Calculated properties

Compound	Symmetry	System	Method	Result
zirconium nitride	P63/mmc, No. 194	-1.5% uniaxial strain parallel to [11-20]	AM05	density of states within about 0.2 eV of the Fermi level 0.263 states/eV per atom
SrSc2NbO6	Pmc21	-	MACE-MPA-0 (machine-learned potential)	bulk modulus 151 GPa
BaSrHfSnO6	Pmmm	+1.6% uniaxial strain along [010]	PBE	energy relative to the unstrained cell 2.531 meV/atom; uniaxial stress, positive in tension 3.516 GPa
Hg6Se3TeS2	P2, No. 3	-	r2SCAN	mean distance from the Hg site to its 4 nearest neighbours 2.820 Å